## Ti$_4$GeSb$_7$ in Pm
r2SCAN results
DOS within ~0.4 eV of E$_F$: 0.368 states/eV per atom

## Rb$_2$AcOsO$_6$ in Fm-3m
HSE06 results
DOS within ~0.4 eV of E$_F$: 0.438 states/eV per atom

## PtGe2 in Pnnm, Ag substituting for Pt, 1 in 8
r2SCAN results
DOS within ~0.4 eV of E$_F$: 0.319 states/eV per atom

## Sr$_2$Ir$_4$InGe$_3$ in P-4m2
PBEsol results
DOS within ~0.4 eV of E$_F$: 0.442 states/eV per atom

## Ti$_6$Rh$_7$Al$_{16}$ in Fm-3m, neutral Mg$_\text{i}$ defect, 29-atom host supercell
vdW-DF2 results
DOS within ~0.4 eV of E$_F$: 0.533 states/eV per atom

## CuAl2-type AgIn$_2$, Al$_\text{Ag}$ defect, site fraction 1/8
HISS results
DOS within ~0.4 eV of E$_F$: 0.311 states/eV per atom

## Sc$_3$Ni$_7$P$_4$ in C2/m
HSEsol results
DOS within ~0.4 eV of E$_F$: 0.414 states/eV per atom

## V$_3$Mo$_5$ in P4/mmm, Ti$_\text{V}$ defect (site 2 of 2), 8.33% Ti substitution
PBEsol results
DOS within ~0.4 eV of E$_F$: 0.653 states/eV per atom

## Mg$_3$AuZn$_2$ in P4/mmm
r2SCAN+rVV10 results
DOS within ~0.4 eV of E$_F$: 0.270 states/eV per atom

## TiTaCr4 in F-43m
r2SCAN+SOC results
DOS within ~0.4 eV of E$_F$: 0.682 states/eV per atom

## Cr$_2$AlC MAX phase in P6$_3$/mmc
TM results
DOS within ~0.4 eV of E$_F$: 0.835 states/eV per atom

## Mg$_5$Sn$_2$ in C2/c, neutral Mg$_\text{Sn}$ defect, 28-atom host supercell
HSE06 results
DOS within ~0.4 eV of E$_F$: 0.301 states/eV per atom

## Sn$_3$Si$_5$C$_6$Ge$_2$ in P1
r2SCAN+SOC results
DOS within ~0.4 eV of E$_F$: 0.123 states/eV per atom

## Hf$_4$C$_2$AsTe in P-6m2, Zr$_\text{Hf}$ defect (site 1 of 2), site fraction 1/16
r2SCAN+SOC results
DOS within ~0.4 eV of E$_F$: 0.296 states/eV per atom

## LaPdGa in P-6m2, Hg$_\text{Ga}$ defect, site fraction 1/12
r2SCAN results
DOS within ~0.4 eV of E$_F$: 0.697 states/eV per atom

## Ag$_4$Al$_3$ in R3, neutral Ag$_\text{Al}$ defect, 28-atom host supercell
r2SCAN+rVV10 results
DOS within ~0.4 eV of E$_F$: 0.258 states/eV per atom

## A15 Nb$_3$Te
HSE06 results
DOS within ~0.4 eV of E$_F$: 0.435 states/eV per atom

## LaScCu4 in P6/mmm
r2SCAN results
DOS within ~0.4 eV of E$_F$: 0.658 states/eV per atom

## La3PdCu3 in C2
SOGGA11 results
DOS within ~0.4 eV of E$_F$: 0.848 states/eV per atom

## TaW$_4$MoN$_6$ in P3m1, neutral v$_\text{N}$ defect (site 3 of 6), 48-atom host supercell
PBEsol results
DOS within ~0.4 eV of E$_F$: 0.638 states/eV per atom

## FeCo$_2$NiSe$_6$ in R3
LDA results
DOS within ~0.4 eV of E$_F$: 0.699 states/eV per atom

## URuAl in P-62m, neutral Al$_\text{Ru}$ defect (next to 6 Al and 3 U), 27-atom host supercell
PBEsol results
DOS within ~0.4 eV of E$_F$: 1.755 states/eV per atom
spin polarization near E$_F$: 46.42 %
total spin moment m$_s$ of the cell: 14.78 Bohr magnetons
largest single-site spin moment (m$_{max}$): 1.561 Bohr magnetons

## Rh$_7$Co in Fm-3m
PBEsol results
remark: not the ground state
DOS within ~0.4 eV of E$_F$: 1.369 states/eV per atom
spin polarization near E$_F$: 1.06 %
largest single-site spin moment (m$_{max}$): 1.868 Bohr magnetons

## Nb$_{10}$Ga$_3$Sn$_3$ in P1, neutral v$_\text{Ga}$ defect (next to 2 Ga and 8 Nb), 32-atom host supercell
r2SCAN+SOC results
DOS within ~0.4 eV of E$_F$: 0.627 states/eV per atom